According to r2SCAN, Y20MnSi11 (Amm2) has a V/N of 25 Å³ per atom.
At the r2SCAN level, SrCaYRuO$_{6}$ (P2$_{1}$) shows a V/N of 13 Å³ per atom.
At the HSE06 level, Sr$_{4}$HfO$_{6}$ (R$\bar{3}$c) shows a computed direct band gap of 5.37 eV.
According to r2SCAN+U, Pb$_{2}$Mn$_{2}$CrO$_{9}$ (P$\bar{1}$) (remark: the magnetic order is undecided) has a highest magnetic moment on any atom of 2.60 μ_B, a saturation magnetisation μ_0M_s of 0.38 T and an energy advantage of parallel spin alignment over the best alternative arrangement of 0.0 meV per magnetic atom.
According to r2SCAN, AcRh3Sn2 (P6/mmm) has a net magnetization of 0.0 Bohr magnetons per atom.
According to r2SCAN+rVV10, NaYTe$_{2}$ (R$\bar{3}$m) has a density ρ of 4.87 g/cm³, an energy relative to the most stable decomposition products of -111 meV/atom and a cohesive energy of 4.19 eV/atom.
According to r2SCAN, Ag$_{2}$ZnSiTe$_{3}$S (Cm) has a V/N of 27 Å³ per atom.
According to r2SCAN, Ta$_{2}$Fe$_{3}$Ge (P6$_{3}$/mmc) has a shear elastic modulus of 105 GPa and an E-modulus of 266 GPa.
At the r2SCAN level, Mn$_{9}$Co$_{8}$Al$_{18}$Ge (C2/m) shows a shear elastic modulus of 76 GPa and an E-modulus of 185 GPa.
At the r2SCAN level, the Y$_{2}$CoGa$_{8}$ (112) surface (P4/mmm) (no spin) shows a surface energy σ of 1.1 J m-2.
At the r2SCAN+rVV10 level, the CoAs$_{2}$O$_{6}$ (10$\bar{1}$2) surface (P$\bar{3}$1m) (remark: about 1.1 eV less on a face of like energy) shows an EA (semi-local DFT) of 4.99 eV and a semilocal IP of 6.84 eV.
According to r2SCAN, HfNiBi (F-43m) has a V/N of 20 Å³ per atom.
According to r2SCAN, MoNiP2 (P63/mmc) has a B$_{0}$ of 200 GPa.
According to r2SCAN, the (101) surface of Hf2Ti3C4 (C2/m) has a surface energy σ of 2.1 J m-2.
At the HSE06 level, GdClF2 (Cmcm) shows a computed direct band gap of 6.56 eV and a computed band-gap energy (incl. SOC) of 6.23 eV.
According to r2SCAN, Sc3CoC4 (Immm) has an E$_{f}$ of -0.5 eV/atom.